Calculations on orthorhombic Y₃Ge₄(001) grown on L-Mg₂NF(101) with r2SCAN+rVV10 yield a closest atomic contact across the interface of 2.39 Å and an interface dipole potential of 1.93 eV.

Calculations on Fddd TiSi2(111) on C2221 BaNb2O6(001) with r2SCAN+rVV10 yield a closest atomic contact across the interface of 1.63 Å and an interface dipole potential of 0.61 eV.

Calculations on tetragonal Ti₅Se₄(100) grown on trirutile MgTa₂O₆(101) with r2SCAN+rVV10 yield a closest atomic contact across the interface of 1.97 Å and an interface dipole potential of -0.44 eV.

With r2SCAN+rVV10, we obtain for orthorhombic Ti₉Se₂(010) grown on rhombohedral KPrTe₂(101̄4) a closest atomic contact across the interface of 2.76 Å and an interface dipole potential of 0.73 eV.

Calculations on orthorhombic IrSi(011) grown on orthorhombic InPO₄(010) with r2SCAN+rVV10 yield a closest atomic contact across the interface of 1.69 Å and an interface dipole potential of -2.61 eV.

With r2SCAN+rVV10, we obtain for R-3m PdCoO2(0001) on I41/amd ScPO4(110) a closest atomic contact across the interface of 2.04 Å and an interface dipole potential of -0.82 eV.

With r2SCAN+rVV10, we obtain for cubic C(110) grown on monoclinic Ba₃As₁₄(010) a closest atomic contact across the interface of 1.97 Å.

Calculations on rhombohedral PdCoO₂(011̄5) grown on tetragonal SnF₄(001) with r2SCAN+rVV10 yield a closest atomic contact across the interface of 1.84 Å and an interface dipole potential of -2.81 eV.

With r2SCAN+rVV10, we obtain for Pnnm NiSb2(101) on R-3c TeO3(12-32) a closest atomic contact across the interface of 1.93 Å and an interface dipole potential of -1.39 eV.

With r2SCAN+rVV10, we obtain for Fm-3m InTe(110) on R-3m Sr2NI(10-14) a closest atomic contact across the interface of 2.12 Å and an interface dipole potential of 1.14 eV.

Calculations on hexagonal PtSn(101̄0) grown on 2H-AgAlO₂(101̄0) with r2SCAN+rVV10 yield a closest atomic contact across the interface of 2.12 Å and an interface dipole potential of 0.34 eV.

Calculations on cubic NdSe(100) grown on cubic ZnS(110) with r2SCAN+rVV10 yield a closest atomic contact across the interface of 2.81 Å and an interface dipole potential of -1.56 eV.

Calculations on MAX-phase Ti₂GaN(0001) grown on orthorhombic CaNb₂O₄(010) with r2SCAN+rVV10 yield a closest atomic contact across the interface of 3.54 Å and an interface dipole potential of 2.56 eV.

With r2SCAN+rVV10, we obtain for monoclinic MoO₂(101̄) grown on trigonal Te(101̄0) a closest atomic contact across the interface of 2.84 Å and an interface dipole potential of 1.25 eV.

With r2SCAN+rVV10, we obtain for hexagonal WC(112̄0) grown on tetragonal Ba₂TiSi₂O₈(100) a closest atomic contact across the interface of 2.12 Å and an interface dipole potential of 1.56 eV.

With r2SCAN+rVV10, we obtain for rhombohedral Y₂C(0001) grown on orthorhombic CaSc₂O₄(100) a closest atomic contact across the interface of 2.24 Å and an interface dipole potential of 2.44 eV.

Calculations on cubic ScAl₃(110) grown on cubic MgAl₂O₄(110) with r2SCAN+rVV10 yield a closest atomic contact across the interface of 2.02 Å and an interface dipole potential of -0.02 eV.

Calculations on cubic C(111) grown on tetragonal FeF₂(110) with r2SCAN+rVV10 yield a closest atomic contact across the interface of 1.45 Å.

Calculations on α-Pa(110) grown on hexagonal CdS(0001)A with r2SCAN+rVV10 yield a closest atomic contact across the interface of 2.55 Å and an interface dipole potential of -0.49 eV.

Calculations on I-42d ZnSnSb2(100) on I-42d CuAlTe2(001), fit 2 with r2SCAN+rVV10 yield a minimum atom–atom separation across the interface of 2.51 Å.

Calculations on cubic FeCo(110) grown on fluorite CaF₂(110) with r2SCAN+rVV10 yield a closest atomic contact across the interface of 2.28 Å and an interface dipole potential of 2.54 eV.

With r2SCAN+rVV10, we obtain for tetragonal V₅Si₃(110) grown on tetragonal InGaAs₂(100) [zincblende (110)] a closest atomic contact across the interface of 2.42 Å and an interface dipole potential of -0.48 eV.

Calculations on tetragonal BaSe₃(001) grown on SiO₂(001) [P4₁2₁2] with r2SCAN+rVV10 yield a closest atomic contact across the interface of 2.28 Å and an interface dipole potential of -1.87 eV.

With r2SCAN+rVV10, we obtain for tetragonal Ni₃P(110) grown on cubic C(111) a closest atomic contact across the interface of 1.90 Å.